{"compound": "Ni4AuAl3", "space_group": "P4/mmm", "method": "PBEsol", "density of states within about 0.2 eV of the Fermi level [states/eV per atom]": 0.470, "shear modulus (Hill average) [GPa]": 60.74, "Young's modulus (Hill average) [GPa]": 163.7, "elastic constant C11 [GPa]": 205.6, "elastic constant C12 [GPa]": 163.7, "elastic constant C13 [GPa]": 165.4}
{"compound": "TaCu2", "space_group": "I4/mmm", "method": "HSE06", "density of states within about 0.2 eV of the Fermi level [states/eV per atom]": 0.701, "mean Fermi velocity [10⁵ m/s]": 5.836}
{"compound": "Ba2LaZrO6", "space_group": "C2/m", "system": "-0.8% uniaxial strain along [010]", "method": "v2-sregTM", "density of states within about 0.2 eV of the Fermi level [states/eV per atom]": 1.088}
{"compound": "Fe3Sn2Pb", "space_group": "P-6m2", "method": "HSE06", "density of states within about 0.2 eV of the Fermi level [states/eV per atom]": 0.306, "spin polarisation near the Fermi level [%]": 6.43, "largest spin moment on one atom [μB]": 3.056}